First-principles data

Ga3Al3As4Sb2 (P3m1) by SCAN+rVV10 → ΔH_f -0.30 eV atom⁻¹
ZrTiSi2Se2 (P4mm) by revTPSS → ΔH_f -1.09 eV atom⁻¹